Crystal; Space group; System; Theory; Remark; Cleavage energy [J/m2]
ordered GeS0.25Se0.75; Cmc21, no. 36; two-dimensional crystal, 1-layer; r2SCAN+rVV10; doubtful: it relaxed to a cell whose proportions differ from the given one's by over 8%; 0.46
Ti2SiAsTe2; P-4m2, no. 115; two-dimensional crystal, 3-layer-thick film; rVV10; doubtful; 0.45
W2HfO8; P-3m1, no. 164; two-dimensional crystal, 3-layer-thick film; HSE06+D3; -; 0.44
AuHS; Aem2; sheet, 3 layers; r2SCAN+D3(BJ); -; 0.40
TeSe2; C2, no. 5; two-dimensional crystal, 5-layer-thick film; r2SCAN+D3(BJ); -; 0.39
SnTeS4; C2/m; sheet, 2 layers; r2SCAN+D3(BJ); -; 0.31
Y2GeCl2; R-3m; sheet, 1 layer; SevenNet-0+D3(BJ) (machine-learned potential); -; 0.29
SnCdSCl2; Cmcm, no. 63; two-dimensional crystal, 2-layer-thick film; LDA; -; 0.46
InSbO3; R-3, no. 148; two-dimensional crystal, 3-layer-thick film; MACE-MPA-0+D3(BJ) (machine-learned potential); -; 0.32
Sn2HfS4Se2; C2/m, no. 12; two-dimensional crystal, 2-layer-thick film; r2SCAN+D3(BJ); -; 0.31
RhPCl2; P3m1, no. 156; two-dimensional crystal, 1-layer; r2SCAN+rVV10; -; 0.29
SnSSe; P63mc, no. 186; two-dimensional crystal, 4-layer-thick film; r2SCAN+D3(BJ); -; 0.31